DFT results

single Mn adatom at an A step (with a square microfacet) of Ir(111)
functional: PBEsol
remark: the same calculation in r2SCAN+rVV10 missed its lab check on metal adatoms
adatom adsorption energy at the lower step edge, referenced to the isolated atom (negative if bound): -5.376 eV